| Crystal | Space group | Case | Functional | Result |
|---|---|---|---|---|
| HfWCSi | R3m | under uniaxial strain of -2% in the [1-100] direction | DFT-PBEsol | density of states within about 0.2 eV of the Fermi level 0.466 states/eV per atom; mean Fermi velocity 3.991 10⁵ m/s; energy relative to the unstrained cell 3.526 meV/atom; uniaxial stress, positive in tension -3.747 GPa |
| CuGeO2 | P4/nmm | with the lattice vectors of SnGeO2 | rVV10 | density of states within about 0.2 eV of the Fermi level 0.251 states/eV per atom; elastic constant C11 135.1 GPa; elastic constant C12 82.17 GPa; elastic constant C13 1.34 GPa; elastic constant C33 3.61 GPa; elastic constant C44 -1.93 GPa |
| Pd2Ag | Cmcm | at 8 GPa | DFT-PBE | density of states within about 0.2 eV of the Fermi level 0.856 states/eV per atom |
| Ta2NbMoP4 | P3m1 | +1.5% biaxial strain in the (0001) plane | AM05 | density of states within about 0.2 eV of the Fermi level 0.296 states/eV per atom; energy relative to the unstrained cell 5.955 meV/atom; mean in-plane stress, positive in tension 4.345 GPa |